Simulation summary

* gaseous AlF3(C2H4)⁺, doublet, in loosely held pieces, cation of: (ethylene)trifluoroaluminium: ωB97X-D3(BJ) Al partial atomic charge (Hirshfeld) 0.93 e, algebraically smallest Hirshfeld charge of an individual fluorine atom -0.25 e, highest net charge on an individual fluorine atom from Hirshfeld population analysis -0.23 e, Hirshfeld ρs(Al) 0.01, lowest Hirshfeld spin population among the fluorine atoms 0.00, max. Hirshfeld spin on any one F atom 0.04
* Si (elemental silicon), substitutional cadmium, charge 0, spin 1, about C3v symmetry, nucleus: Si with 4 Si at 2.36 Å, 3.73 Å from the atom with the most spin, mean of 6 alike: hybrid DFT (HSE06) (remark: the ground state is unsure; the isotropic part lacks core polarization) weakest principal silicon-29 hyperfine coupling -5.77 MHz, middle principal silicon-29 HFC value by magnitude -6.01 MHz, largest-magnitude principal value of the ²⁹Si hyperfine tensor -13.3 MHz
* hydroxylated (101) surface of α-cristobalite SiO₂, 4.9 OH nm⁻², all single silanols, reaction O-H* + O-AlCl2* → (O)2AlCl* + HCl (later ligand exchange; following O-H* + AlCl3 → O-AlCl2* + HCl; the grafted Al is bonded to one O and one OH of the surface), lateral cell area of 1.63 nm²: r²SCAN+rVV10 TS distance between the H and Cl atoms that become bonded 1.35 Å, d(O–H) at the TS (bond cleaved) 1.71 Å, d(Al–Cl) at the TS (bond cleaved) 2.54 Å, lower bound on the imaginary mode frequency at the first-order saddle point 169 cm-1
* amorphous InGaZnO₄ surface at a coverage of 6.9 OH per nm², F atom (bonded to Si; F-Si 1.66 Å) of intact adsorbed SiF4, 0.86 nm⁻² coverage: HSE06 ΔSCF on r²SCAN+rVV10 geometries (remark: its lab check passed, but had no case like this; one small patch, and a learned potential made the glass; the surface is metastable, as it has a lower form; a bond of the surface opens) F 1s binding energy (referenced to the vacuum level of the adsorbate-free surface, calibrated to one measured line) 691.52 eV
* reaction ZrFCl₂(g) + e⁻ → ZrFCl(g) + Cl⁻(g): ωB97M-V//ωB97X-D3(BJ) (remark: not checked against measurements) Eth (thermochemical, 0 K) 1.77 eV
* 3C-carborundum [F-43m, no. 216], iridium at the silicon position, q = +1, defect density 1×10²⁰ cm⁻³, without phonon-carrier scattering: r²SCAN + T-matrix and Boltzmann transport (remark: this method missed its lab check on dopants that give free carriers; the defect's scattering is probably a little low) mean defect-induced phonon scattering rate at 2 THz 4.8 ns⁻¹, mean defect-induced phonon scattering rate at 3 THz 160 ns⁻¹, mean defect-induced phonon scattering rate at 4 THz 450 ns⁻¹, mean defect-induced phonon scattering rate at 6 THz 63 ns⁻¹, mean defect-induced phonon scattering rate at 8 THz 64 ns⁻¹, mean defect-induced phonon scattering rate at 12 THz 79 ns⁻¹
* a-Al₂SiO₅, reaction Si-O + HF → Si-F + H-O of one molecule with one Si-O bond, one reaction site chosen for a low transition state: 1.58 Å bond, attacked Si 4-fold coordinated by O, leaving O linked to 1 Si and 1 Al at 142° from the bond: r²SCAN on r²SCAN+rVV10 geometries (remark: not checked against measurements; a learned potential made the glass; the search is unsure in glasses with a metal) relative energy ΔE of the reactant complex (free gas + empty glass = 0) -0.58 eV
* gaseous CuCl(NMe3), name: chloro(trimethylamine)copper: PBE0-D3(BJ)//ωB97X-D3(BJ) (remark: not checked against measurements; the double hybrid and the other functionals disagree) vertical ionization potential 8.44 eV, ionization energy (adiabatic) 8.30 eV
* o-hafnium dioxide [Pca2₁, no. 29], interstitial palladium: DFT (r2SCAN) shortest Pd–O bond length, q = -4 2.13 Å
* interstitial H near the interface of Si3N4 on Si(111), 3.3 Å into the amorphous Si3N4 from interface 1, bonded to 1 N at charge +1, bonded to 1 Si at charge -1: hybrid DFT (HSE06) (remark: one site in one model; shallow levels aren't counted) equilibrium charge state for any Fermi level position in the Si gap 1 e
* wurtzite ZnO with 8.33% Ca on the cation sublattice, (0001) film, 0% biaxial strain, one Zn₄₄Ca₄O₄₈ SQS: DFT (PBEsol) (remark: not checked against measurements) lattice parameter a 3.272 Å, c-axis lattice constant 5.230 Å
* hydroxylated α-Al2O3(1-102), with 4.1 terminal OH and 4.1 bridging OH per nm², Cl atom (in Cl3Hf; bonded to Hf, and to Al of the surface; accepting an H bond from O; one of 2 alike) of the adsorbed product of the step O-H* + HfCl4 → O-HfCl3* + HCl, coverage 0.82 per nm²: HSE06 ΔSCF on r²SCAN+rVV10 geometries (remark: its lab check passed, but had no case like this; the product may have lower forms) Cl 2p3/2 binding energy (referenced to the vacuum level of the adsorbate-free surface, calibrated to one measured line) 204.16 eV